Simulation summary

Calculations on In4SnS4 [Pa-3] with r2SCAN+rVV10 yield an elastic tensor component C11 of 49.5 GPa, an elastic tensor component C12 of 24.6 GPa and an elastic tensor component C44 of 22.4 GPa.

With r2SCAN, we obtain for VFe3Ga [Cmcm] an elastic tensor component C44 of 111 GPa, an elastic tensor component C55 of 13.6 GPa and an elastic tensor component C66 of 108 GPa.